Calculated properties

We ran DD-r2SCAN on As replacing Si paired with Zr replacing Si (As_Si–Zr_Si) in α-quartz SiO2 (P3221) (net spin 0 μB at charge +1 and 1 μB at charge 0) (remark: one charge is never the lowest (negative U)) and found that its mass-weighted displacement ΔQ between the charge states (+1/0) is 7.78 amu^½ Å and its largest displacement of an atom between the charge states (+1/0) is 0.77 Å.
We ran r²SCAN on a substitutional Pd impurity (Pd_Ge) in diamond-cubic Ge (net spin 0 μB at charge 0 and 1 μB at charge -1) (remark: the spin is unsure) and found that its mass-weighted displacement ΔQ between the charge states (0/-1) is 2.44 amu^½ Å and its largest displacement of an atom between the charge states (0/-1) is 0.09 Å.
When a substitutional O impurity (O_Si) in diamond cubic Si (net spin 1 μB at charge +1 and 0 μB at charge 0) is calculated with HISS (remark: it has rearranged away from the named sites), the mass-weighted displacement ΔQ between the charge states (+1/0) is 5.40 amu^½ Å and the largest displacement of an atom between the charge states (+1/0) is 0.67 Å.
We ran r²SCAN on a substitutional Y impurity (Y_C) in C (Fd-3m) (net spin 1 μB at charge +2 and 0 μB at charge +1) (remark: may be a broken-symmetry spin state; the spin is unsure; one charge would lose its carrier to a band) and found that its mass-weighted displacement ΔQ between the charge states (+2/+1) is 2.59 amu^½ Å and its largest displacement of an atom between the charge states (+2/+1) is 0.25 Å.
When W replacing Hf (W_Hf) in polar orthorhombic HfO2 (Pca21) (net spin 0 μB at charge +2 and 1 μB at charge +1) is calculated with r²SCAN, the mass-weighted displacement ΔQ between the charge states (+2/+1) is 1.92 amu^½ Å and the largest displacement of an atom between the charge states (+2/+1) is 0.12 Å.
When N replacing O paired with a vacant O site (N_O–Va_O) in α-Al2O3 (net spin 1 μB at charge +2 and 0 μB at charge +1, in a metastable form at charge +1) is calculated with HISS, the mass-weighted displacement ΔQ between the charge states (+2/+1) is 1.71 amu^½ Å and the largest displacement of an atom between the charge states (+2/+1) is 0.16 Å.
When Cu replacing Y (Cu_Y) in cubic Y2O3 (on the Y site with 6 O neighbours at a mean 2.28 Å, net spin 2 μB at charge 0 and 1 μB at charge -1, in a metastable form at charge -1) is calculated with HSE06, the mass-weighted displacement ΔQ between the charge states (0/-1) is 3.03 amu^½ Å and the largest displacement of an atom between the charge states (0/-1) is 0.40 Å.
We ran DD-r2SCAN on Ag replacing Hf (Ag_Hf) in ordered Hf0.5Zr0.5O2 (Pc) (net spin 1 μB at charge -2 and 0 μB at charge -3) and found that its mass-weighted displacement ΔQ between the charge states (-2/-3) is 2.03 amu^½ Å and its largest displacement of an atom between the charge states (-2/-3) is 0.17 Å.
When Mg on Si's site next to Ti on Si's site in beta-Si3N4 (P63/m) (net spin 1 μB at charge -1 and 0 μB at charge -2) is calculated with HISS, the mass-weighted displacement ΔQ between the charge states (-1/-2) is 1.11 amu^½ Å and the largest displacement of an atom between the charge states (-1/-2) is 0.10 Å.
When Na replacing Al (Na_Al) in wurtzite AlN (net spin 3 μB at charge +1 and 2 μB at charge 0) is calculated with HISS (remark: the spin is unsure), the mass-weighted displacement ΔQ between the charge states (+1/0) is 1.34 amu^½ Å and the largest displacement of an atom between the charge states (+1/0) is 0.13 Å.
When C replacing O (C_O) in zincite (ZnO) (net spin 3 μB at charge +1 and 2 μB at charge 0) is calculated with HSE06 (remark: one charge is never the lowest (negative U)), the mass-weighted displacement ΔQ between the charge states (+1/0) is 3.22 amu^½ Å and the largest displacement of an atom between the charge states (+1/0) is 0.17 Å.